Calculated properties

Formula; Symmetry; Case; Theory; Remark; Axial ¹⁸⁷Re hyperfine coupling b (A∥ = a + 2b) [MHz]
alpha-Al2O3; R-3c; Re replacing Al, charge +1, spin 3/2, about C3 symmetry, nucleus: Re with 6 O at 1.98 to 2.02 Å, part of the defect and with the most spin; PBEsol on HSE06 geometries; "transition-metal guests' couplings missed their lab check; the orbital term is left out, and may be large"; 4.07